First-principles data

[HSE06] Cs₂K₂TiO₄ (I4̄2m): theoretical E_g (direct) = 4.27 eV, theoretical E_g^SOC = 4.27 eV
[r2SCAN+rVV10] Na₂ReCl₆ (R3̄): theoretical E_g (direct) = 1.99 eV, theoretical E_g^SOC = 1.73 eV
[r2SCAN+rVV10] C₃H₅N₂NaO₄S (P2₁/c): theoretical E_g (direct) = 5.29 eV
[GW (G0W0@r2SCAN)] MgSO4 (Cmcm): theoretical E_g (direct) = 9.80 eV, Z_VBM = 0.82, quasiparticle weight at the conduction band minimum = 0.87
[HSE06] Sr(PF₆)₂ (P4̄m2): theoretical E_g (direct) = 10.23 eV, theoretical E_g^SOC = 10.21 eV
[HSE06] BaCeGeO₅ (C2/c): theoretical E_g (direct) = 4.20 eV, theoretical E_g^SOC = 4.07 eV, theoretical spin-orbit-corrected direct band-gap energy = 4.07 eV
[HSE06] Ba20Ru11IrO48 (Pm): theoretical E_g (direct) = 1.54 eV
[HSE06] Sr₂SmCu₂TaO₈ (P4/mmm) (remark: 4f levels left out): theoretical E_g (direct) = 3.18 eV, theoretical E_g^SOC = 2.84 eV
[r2SCAN] SrCaSn2O6 (Pmc21): theoretical E_g (direct) = 3.00 eV, theoretical E_g^SOC = 2.90 eV
[HSE06] BiMnIn₂S₆ (P1̄): theoretical E_g (direct) = 0.93 eV, theoretical E_g^SOC = 0.72 eV
[HSE06] ZnFe₂O₄ (R3m): theoretical E_g (direct) = 3.13 eV [expt.: ZnFe2O4 (spinel, Fd-3m): smallest direct gap 2.33 eV (ceramic, optical, partially inverted spinel, diffuse reflectance)]
[HSE06] Rb₃KCd₂H₈ (P3̄m1): theoretical E_g (direct) = 5.07 eV, theoretical E_g^SOC = 4.76 eV
[HSE06] SiTe (Cmc2₁): theoretical E_g (direct) = 1.08 eV, theoretical E_g^SOC = 0.92 eV, theoretical spin-orbit-corrected direct band-gap energy = 1.08 eV [expt.: SiTe (amorphous): optical gap 1.24 eV (mobility edge to mobility edge transition, pump-probe reflectivity)]
[HSE06] K₂PbCr₂O₈ (R3̄m): theoretical E_g (direct) = 3.70 eV, theoretical E_g^SOC = 3.42 eV, theoretical spin-orbit-corrected direct band-gap energy = 3.48 eV
[HSE06] Sr₂PtHfO₆ (P2₁/c): theoretical E_g (direct) = 3.54 eV, theoretical E_g^SOC = 3.45 eV, theoretical spin-orbit-corrected direct band-gap energy = 3.49 eV
[HSE06] K₃Ti(O₂)₂F₃ (Cmcm): theoretical E_g (direct) = 4.61 eV, theoretical E_g^SOC = 4.61 eV